r2SCAN+rVV10 run on RbCl(100) (Fm3̄m)/CsPbF₃(110) (Pm3̄m), fit 2 finished: work of separation per unit area = 0.276 J/m2, shortest nearest-neighbor distance across the interface = 2.74 Å, potential step due to the interface dipole = -0.183 eV